Computed values

Formula  Space group  Functional  Magnetic moment [μB per atom]
K2PtC2  P-3m1  r2SCAN  0.00